DFT results

According to DFT (r2SCAN), a free-standing 0.66 nm thick (111) film of ZrN [Fm-3m] (5 atomic layers, both faces Zr-terminated) (remark: magnetic here, unlike the bulk, perhaps spuriously) has a N(EF) of 0.646 states/(eV atom).

According to r2SCAN+rVV10//rev-vdW-DF2, CCCCC* formation from the C5* ring on Ru(0001) (ring-C5: a ring of bare carbon atoms) (remark: not checked against measurements) has a reaction energy with each species adsorbed separately of -1.63 eV.

According to PBEsol on r2SCAN+rVV10 geometries, a polar o-phase (Pca21) Hf0.5Zr0.5O2 (001) film with 8 layers of metal ions and vacuum on both sides (polar axis c, Hf and Zr in alternate planes, with 2 H2O taken up on each face per 26 Å² cell, faces named by its polarization as cut) (remark: not checked against measurements) has an energy of the parent bulk crystal relative to the bulk monoclinic (P21/c) phase of 55.8 meV per cation.

At the r2SCAN+rVV10 level, the reaction O-H* + RuCpEt(CO)2 → O-RuEt(CO)2* + CpH (RuCpEt(CO)2 = dicarbonyl(cyclopentadienyl)(ethyl)ruthenium) at a full inhibitor layer of (dimethylamino)trimethylsilane (bound by SiMe3(NMe2) + H* → SiC3H9* + C2H7N; 2.8 per nm²) on a-SiO2 slab with 4.1 surface OH per nm² (1.45 nm² cell) (remark: not checked against measurements; one patch of a glass that a learned potential made; the slab has a lower form) shows an adsorbed-product state energy with respect to the isolated reactants of 2.11 eV.